chalcopyrite silver aluminum disulfide / r²SCAN / mean α_L (100 K): 2.6 ppm/°C / mean α_L (200 K): 5.5 ppm/°C / mean α_L (300 K): 6.7 ppm/°C / mean α_L (400 K): 7.2 ppm/°C / mean α_L (500 K): 7.5 ppm/°C / mean α_L (700 K): 7.8 ppm/°C